r2SCAN+D3(BJ)-ATM gives monoclinic CaSiP2O8 (space group C2/m, #12) an electron effective mass m* of 0.53 m_0.
GGA-PBEsol predicts that MgLi2SnSSe3 (space group Cm) has an electron effective mass m* of 0.24 m_0.
GGA-PBEsol predicts that tetragonal CsRbGeF4Br2 (space group I-4m2, #119) has an electron effective mass m* of 0.64 m_0.
r2SCAN+D4 predicts that monoclinic Zn3HgSe2STe (space group Pm, #6) has an electron effective mass m* of 0.10 m_0.
MS-PBEl predicts that orthorhombic CsCuSe (space group Cmcm, #63) has an electron effective mass m* of 0.54 m_0.
optB86b-vdW predicts that AlB3SbAs3 (space group Cm) has an electron effective mass m* of 0.35 m_0.
GGA-PBEsol gives Ca2Al2S5 (space group Ima2) an electron effective mass m* of 0.46 m_0.
HSE gives MgLa2SiO6 (space group I4/m) an electron effective mass m* of 0.50 m_0.
HLE17 predicts that trigonal SrMg5P4 (space group P-3m1, #164) has an electron effective mass m* of 0.48 m_0.
rSCAN predicts that tetragonal RbKCa2P2 (space group P4mm, #99) has an electron effective mass m* of 0.31 m_0.
LAK predicts that hexagonal Na6AgAuO2 (space group P-6m2, #187) has an electron effective mass m* of 0.71 m_0.
r2SCAN+D3(BJ)-ATM predicts that cubic AlAsO4 (aluminum arsenate) (space group F-43m, #216) has an electron effective mass m* of 0.52 m_0.
GGA-PBEsol predicts that tetragonal InGa2Al2N5 (space group I-4m2, #119) has an electron effective mass m* of 0.19 m_0.
HSE predicts that rhombohedral Al7P2As4Sb (space group R3m, #160) has an electron effective mass m* of 0.32 m_0.
GGA-PBEsol predicts that rhombohedral ScAgSSe (space group R3m, #160) has an electron effective mass m* of 0.68 m_0.
r²SCAN predicts that tetragonal Ga4PAs2Sb (space group P-4m2, #115) has an electron effective mass m* of 0.06 m_0.